First-principles data

PBEsol predicts that CsBe4P3 (P4/mmm) (at a pressure of 8 GPa) has a volume per atom of 15 Å^3/atom.
r²SCAN+D3(BJ) predicts that ZrTe2Se (P2_1/m) has an E_f of -1.0 eV per atom.
LDA predicts that CaNbNO2 (P4mm) has a volume per atom of 13 Å^3/atom.
HSE06 gives Y4S4TeSe (C2/m) a computed minimum vertical band gap of 2.847 eV.